DFT results

Formula & Space group & Case & Theory & Remark & Result \\
\hline
bare Ta(110) & - & ordered monolayer of the carboxylic acid C12H22O2 (R-COOH → RCOO* + ½ H2, R = undec-10-enyl), 4.35 molecules per nm², 1 per cell & r²SCAN+rVV10 on rev-vdW-DF2 geometries & this kind of calculation missed its lab check; such changes were mostly too negative; a carboxylate has bent over, and binds through its carbon too & work function shift relative to the uncoated surface -1.43 eV \\
oxygen vacancy near the interface of nitridation-treated SiO2 on the polar surfaces of 4H-SiC & - & 5.6 Å into the amorphous SiO2 from interface 1, the Si face, (0001), of 4H-SiC against nitrided SiO2, total charge 0, reaction: Si-Si + HF → Si-F + H-Si & r²SCAN + transition-state theory with a kT/h prefactor & one path at one site in one model; may include a change elsewhere in the stack; more than one step, with one saddle converged; not checked against measurements & log10 kr (s⁻¹, ZPE-corrected, T = 125 °C) -37.7; log10 kr (s⁻¹, ZPE-corrected, T = 400 °C) -16.8 \\
α-cristobalite SiO2(101) with 4.9 single silanols per nm² & - & band of the O-H stretch of OH bonded to Mg and Si (one mode per cell) at the reacting site after the step O-SiMe3* + MgCp2 → O-Mg(C5H5)* + Si(C5H5)Me3 (earlier: SiMe3(NMe2) binds at O-H and loses NMe2 as HNMe2), 1.6 nm² cell & rev-vdW-DF2 & the product may have lower forms & d_avg of the bonds involved in the stretching mode 0.976 Å \\
monoclinic ZrO2 & #14 & substitutional niobium on the zirconium site, net spin 1 μB at charge 0 and 2 μB at charge -1 & DD-r²SCAN & the host also self-traps holes; such values missed their lab check & PL band width W(0 K) for hole capture by the -1 state 0.56 eV \\
amorphous indium-zinc oxide (1:3 In:Zn) & - & O atom (neighbours Zn at 1.90 Å (which has 4 O), Zn at 1.98 Å (4 O), Zn at 2.04 Å (4 O), Zn at 2.05 Å (5 O)), defect-free, quenched sample 5, 1 eV broadening, energy scale calibrated to ZnO's measured peak & LAK with a full core hole on r²SCAN geometries & not checked against measurements; a learned potential made the glass & σ_peak (O K-edge absorption, 1st of 4 peaks) 1.08 Mb; O K-edge XAS intensity at the top of peak 2 of 4 (as a cross section) 0.55 Mb; O K-edge XANES peak cross-section (peak 3 of 4) 0.48 Mb; O K-edge absorption cross section at the 4th of 4 peaks 0.43 Mb \\
bare Ru(0001) & - & band of the umbrella of CH3 bonded to three Ru (one mode per cell) at the reacting site before the step Me* → CH2* + H* (earlier: Me is adsorbed alone), 1.0 nm² cell & rev-vdW-DF2 & not checked against measurements & infrared intensity I⊥ (per cell, field perpendicular to the surface plane) 19 km/mol \\
zinc-blende AlP & F-43m & Na on Al's site & HSE06 & - & displacement of Na from the lattice site in charge state +1 0.12 Å \\
amorphous indium-zinc oxide (1:2 In:Zn) & - & O atom (bonded to 2 In and 1 Zn; 2.87 Å from the defect) at interstitial H (charge -1; as H on metal; nearest metals Zn at 1.6 Å, In at 1.8 Å, Zn at 2.3 Å, Zn at 3.3 Å and In at 3.4 Å) & r2SCAN & such values missed their lab check; a learned potential made the glass; usually not the lowest form at this charge & ¹⁷O quadrupolar coupling constant C_Q 4.99 MHz; asymmetry parameter of the nuclear quadrupole interaction 0.63 \\
O interstitial near the amorphous Al2O3/amorphous InGaZnO4 interface & - & 5.0 Å into the amorphous Al2O3 from interface 2, bonded to 1 O at charge +2, bonded to 3 Al at charge -2 & HSE06 & one site in one model; a metastable level; the glass itself may hold the carrier; not converged with the cell's size; its depth differs with its charge; this method missed its lab check; includes rebonding & vertical transition level relative to the a-InGaZnO4 valence band maximum, q = +2 → +1 3.05 eV; structural relaxation energy after vertical charging, q = +2 to q = +1 2.10 eV; ΔQ (+2/+1) 11.3 amu^½ Å \\
water-induced Ga–O bond scission in aqueous GaF2(H2O)-OGa(OH)2(H2O) (a molecular model of Ga2O3) & - & 3 further explicit waters, in pure water, hydrolysis & ωB97M-V/SMD//B3LYP-D4 & this method missed its lab check; includes the metal's uptake of water; the metal may hold too few waters; forms with a further bridge, which can be much lower, were left out & Gibbs free energy of the product complex relative to the separated reactants at 25 °C -17.1 kJ/mol \\
HfZrO4 & Pc & F on O's site next to Ti on Hf's site, polar orthorhombic phase, Hf and Zr in alternate (001) planes, charge 0, spin 1/2, on the O site with 2 Hf and 1 Zr at a mean 2.11 Å, about C1 symmetry & PBEsol on HSE06 geometries & - & summed spin population Σρ(F) 0.02 electrons; summed spin population Σρ(Hf) 0.01 electrons; summed spin population Σρ(O) 0.09 electrons; summed spin population Σρ(Ti) 0.83 electrons; summed spin population Σρ(Zr) 0.05 electrons \\
bixbyite In2O3 & Ia-3 & Ga on In's site next to a vacancy of In, on the In site with 6 O neighbours at a mean 2.18 Å and the In site with 6 O neighbours at a mean 2.19 Å, net spin 1 μB at charge -2 and 0 μB at charge -3, in a metastable form at charge -2 & HISS & one charge is never the lowest (negative U); such values missed their lab check & vertical photoionization energy for electron emission from charge state -3 2.55 eV \\
Fe_5 on monolayer h-BN & - & lowest form found, unreacted with the surface & rev-vdW-DF2 & the same calculation in r2SCAN+rVV10 missed its lab check & energy gain per atom on clustering of isolated adatoms (positive if clustering is favourable) 2.30 eV; energy cost of splitting off one atom as an isolated adatom 3.53 eV; energy per atom relative to the bulk metal 2.44 eV; cohesive energy per atom of the adsorbed cluster, including its bonding to the surface, vs. free atoms (positive = bound) 2.59 eV; fragmentation energy into adsorbed clusters of 3 and 2 atoms 3.85 eV \\
single Co adatom on a freestanding 1T-HfS2 monolayer & - & - & r²SCAN+rVV10+SOC & such values missed their lab check & (1+/2+) thermodynamic transition level above the valence band edge -0.44 eV; (1+/2+) thermodynamic transition level below the conduction band edge 2.00 eV; absolute (+2/+1) transition level (vacuum level = 0) -7.08 eV \\
wurtzite GaN co-doped with Ca (16.7% of cation sites) and Zr (16.7% of cation sites) & - & (0001) film at +2% biaxial strain, one quasi-random Ga32Ca8Zr8N48 cell, single domain & LDA & the same calculation in r2SCAN+rVV10 missed its lab check & effective d33 of a film clamped by its substrate, along the film normal 11.85 pm/V \\
W & #229 & tungsten vacancy at the pure-edge ⟨100⟩ dislocation, Burgers vector ⟨100⟩, line along ⟨011⟩, glide plane (011), one defect per 8.9 Å of line & PBEsol & the same calculation in r2SCAN missed its lab check & Eb to the dislocation, positive if attractive 2.87 eV \\
BAs & #216 & Fe substituting for B at the As core of a 90° Shockley partial, Burgers vector 1/6⟨112⟩, line along ⟨110⟩, glide plane (111), core structure: glide set, with the double-period reconstruction, one defect per 13.5 Å of line & r2SCAN & this method missed its lab check in Si; the core shifts or is rebuilt, so it depends on the defects' spacing; includes the potential of a charged line, which depends on the cell; an electronic state is unsure & Eb to the dislocation (q = -2, Eb > 0 attractive) 3.90 eV \\
beta-Ga2O3 & #12 & vacancy–fluorine defect pair (V_Ga–F_O), on the Ga site with 4 O neighbours at a mean 1.84 Å and the O site with 3 Ga neighbours at a mean 1.91 Å, net spin 2 μB at charge 0 and 1 μB at charge -1 & r2SCAN & - & ΔQ (0/-1) 2.27 amu^½ Å; maximum ionic displacement between the 0 and -1 charge states 0.19 Å \\
reaction Co(tmeda)Cl2* + Si(CH3)3* → Co(tmeda)Cl* + SiCl(CH3)3* on Co(0001) & - & tmeda: tetramethylethylenediamine & r²SCAN+rVV10//rev-vdW-DF2 & this method puts whole depositions too far uphill; a bond is so stretched that an adsorbate may be little more than its pieces; a pose with a barely broken bond is lower & ΔEr (each adsorbed species calculated separately) 1.16 eV \\
bare Pd(111) slab & - & N atom (in C6H14NSi; bonded to 2 C and Si) of reacted SiH3(NiPr2) (split into C6H14NSi (on Pd) and 3 × H (on Pd)), coverage 0.95 per nm² & PBEsol ΔSCF on r²SCAN+rVV10 geometries & its lab check passed, but had no case like this; other products may be lower & N 1s core-level binding energy relative to EF (calibrated against one experimental peak) 398.08 eV \\
gas-phase oxidative addition Ru(PhEt) + HF → RuH(PhEt)F & - & PhEt: ethylbenzene & ωB97M-V//ωB97X-D3(BJ) (ωB97X-V for some structures) & this method missed its lab check on transition metals' reaction enthalpies & enthalpy of reaction at 298 K -162.8 kJ/mol; Gibbs free energy of reaction at 100 °C and 1 bar -105.8 kJ/mol; Gibbs free energy of reaction at 200 °C and 1 bar -90.0 kJ/mol; Gibbs free energy of reaction at 300 °C and 1 bar -74.1 kJ/mol; Gibbs free energy of reaction at 400 °C and 1 bar -58.2 kJ/mol \\
transition state in the aqueous cleavage of the Si-H bond of SiH2(CH3)-H (a cluster model of hydrogen-rich SiC or SiCO) by water & - & 3 further explicit waters, in pure water, direct path with no adduct; at this point: Si-O forms, Si-H breaks and 4 H transfers & ωB97M-V/SMD//B3LYP-D4 & - & Si(central)–H(leaving) Wiberg index 0.58; IAO charge on the central Si atom 0.96 e; charge of the departing H atom in the intrinsic atomic orbital basis -0.34 e; WBI of the forming Si–O bond 0.44 \\
layered hexagonal phase of GaN with an indium cation fraction of 16.7%, constrained to stay flat & - & clamped to the wurtzite phase's (0001) plane at +1% biaxial strain, one quasi-random Ga40In8N48 cell & LDA & not checked against measurements & lattice parameter a 3.243 Å; c 5.026 Å \\
bare Mo(110) slab & - & C atom (bonded to H and 2 C, and to 2 Mo of the surface) of intact adsorbed NiCp2, coverage 0.89 per nm² & r²SCAN on r²SCAN+rVV10 geometries & partly dissociated, with a bond stretched by over 18%; at best metastable, as a reacted form is lower & ground-state Bader charge of C -0.30 e; net Bader charge of the core-ionized carbon atom, core-hole charge included -1.17 e; adsorbate Bader electron gain in the core-hole state (overstates charge transfer) 0.84 \\
breaking of the silicon-silicon bond in SiF3-Si(OH)3 (a molecular model of silicon) by the OH⁻ ion in water & - & 3 further explicit waters, etchant at 1 mol/L, associative path & B3LYP-D4/C-PCM & this method missed its lab check & Gibbs free energy rise ΔG (25 °C, between the two barrier-defining points of ωB97M-V) 110.0 kJ/mol \\
amorphous indium-gallium oxide (1:5 In:Ga) & - & O atom (bonded to 1 In and 2 Ga; 2.92 Å from the defect) at an O vacancy holding one H (charge -1; as H on metal; the missing O was bonded to 4 Ga; nearest metals Ga at 1.4 Å, Ga at 1.8 Å, Ga at 2.3 Å, Ga at 2.5 Å and Ga at 3.3 Å) & LAK on r²SCAN geometries & such values missed their lab check; a learned potential made the glass; it may ionize in a larger cell; metals trap two of the electrons, and in HSE06 such forms are almost never as stable as charge +1 & ¹⁷O quadrupolar coupling constant C_Q 5.40 MHz \\
adsorbed SiHI2 on the mixed Co/Si-terminated (100) surface of CoSi with an ethylcyclopentadienyl (EtCp) precoverage of 1.9 per nm² & - & 1.56 nm² cell & RPBE//rev-vdW-DF2 & the same calculation in rev-vdW-DF2 missed its lab check on clean surfaces & E_form (ref. HI(g), SiH4(g), H2(g)) -2.02 eV \\
amorphous indium-zinc oxide (2:1 In:Zn) & - & O atom (bonded to 2 In and 2 Zn; 2.81 Å from the defect) at an O vacancy holding one H (charge -1; as H on metal; the missing O was bonded to 2 In and 2 Zn; nearest metals Zn at 2.1 Å, Zn at 2.2 Å, In at 2.5 Å, In at 2.5 Å and In at 3.2 Å) & r2SCAN & not checked against measurements; a learned potential made the glass; the structure isn't a minimum in HSE06; it may ionize in a larger cell; metals trap two of the electrons, and in HSE06 such forms are almost never as stable as charge +1; includes a lasting rearrangement of the glass; without the cell's charged background, about 0.2 eV higher per unit of positive charge; with the core hole its sign may differ & O 1s binding energy shift in the initial-state approximation, relative to the O mean in the pristine film -0.15 eV; O 1s binding energy shift in the initial-state approximation, relative to the same atom without the defect -0.01 eV \\
amorphous Si2N2O & - & reaction Si-N + CH3OH → Si-OCH3 + H-N of one molecule with one Si-N bond, at one 1.69 Å bond picked as typical, with the attacked Si bonded to 1 O and 3 N, and the leaving N to 3 Si at angles of 90° and 156° to the bond, with the molecule beside it, before it reacts & r²SCAN+rVV10 & a learned potential made the glass; other bonds change too & Bader atomic charge Q of the attacked silicon centre 3.15 e; partial charge (Bader) on the leaving N -2.32 e; partial charge (Bader) on the molecule's O -1.34 e; net atomic charge of the transferred H from Bader analysis 0.66 e \\
aqueous-phase scission of the vanadium–oxygen bond in VO(OH)2-OVO(OH)2 (a molecular model for V2O5) by the F⁻ ion & - & 3 further explicit waters, etchant at 1 mol/L, a path on which the metal first binds the new group & LC-ωPBE-D3(BJ)/SMD//B3LYP-D4 & this method missed its lab check; includes the metal's uptake of water; the metal may hold too few waters; forms with a further bridge, which can be much lower, were left out & relative Gibbs energy ΔG of the intermediate (bond uncleaved, incoming non-water group bound to the metal, 25 °C, separated reactants as zero) -16.9 kJ/mol; Gibbs free energy of the product complex relative to the separated reactants at 25 °C 7.5 kJ/mol \\
GaAl3P4 & P-43m & Si on Ga's site, an ordered alloy, with the pure elements as reservoirs & HSE06 & not checked against measurements & defect formation energy at mid-gap 0.66 eV; lowest-formation-energy charge state at midgap 1 e; defect formation energy ΔHD,q (q = +1, EF = EV) -0.49 eV \\
Mg-decorated Σ9 (114)[1-10] symmetric tilt grain boundary in fcc Cu & - & substituting for Cu, 0.92 solute atoms per nm² & r2SCAN & a lower structure may exist & d_min(Mg-Cu) 2.61 Å; net Bader charge of the Mg solute atom 1.60 e; normal expansion relative to the clean grain boundary 0.04 Å \\